1. flinkite (AsH₄Mn₃O₈): r2SCAN+U net magnetisation per magnetic atom with non-collinear spins allowed 0.00 μB
2. FeNa₄O₁₂OsW₂ (P1̄): r2SCAN+U net magnetisation per magnetic atom with non-collinear spins allowed 0.00 μB